Computed values

TlHgF$_{2}$ [I4/mmm]
functional: Slack's formula on r2SCAN's elastic constants
lattice thermal conductivity at 300 K from the Slack model: 0.7 W/m·K

Cu2ZnGeSe4 [I-4]
functional: Slack's formula on r2SCAN's elastic constants
lattice thermal conductivity at 300 K from the Slack model: 3.5 W/m·K
experimental value: Cu2ZnGeSe4 (phase not stated): thermal conductivity 3.21 W/(m K) (300 K)

KOH·2H$_{2}$O [P4mm]
functional: Slack's formula on r2SCAN+rVV10's elastic constants
lattice thermal conductivity at 300 K from the Slack model: 1.5 W/m·K

scheelite-type barium tungstate [I4$_{1}$/a]
functional: Slack's formula on PBE's elastic constants
lattice thermal conductivity at 300 K from the Slack model: 1.5 W/m·K
experimental value: thermal conductivity 3 W/(m K) (tetragonal)

CsZnAs [P6$_{3}$/mmc]
functional: Slack's formula on r2SCAN+rVV10's elastic constants
lattice thermal conductivity at 300 K from the Slack model: 5.9 W/m·K

BaZn$_{2}$(PO$_{4}$)$_{2}$ [P321]
functional: Slack's formula on r2SCAN's elastic constants
lattice thermal conductivity at 300 K from the Slack model: 0.7 W/m·K